DFT results

[RPBE on rescaled r²SCAN geometries] IrAl (space group Pm-3m, #221), freestanding (100) thin film (t = 3.14 nm), 21 atomic planes thick, aluminum outermost on each side (remark: this method missed its lab check on elements' work functions): work function = 4.14 eV
[rev-vdW-DF2] an adlayer of cod on Rh(111), 1.57 nm² cell, cod: 1,5-cyclooctadiene (remark: the surface itself rearranges; at best metastable in rev-vdW-DF2; a forced packing, past saturation): work function Φ at 5.1 nm⁻² = 3.83 eV, average Bader charge per adsorbate at a coverage of 5.1 nm⁻² = -0.17 e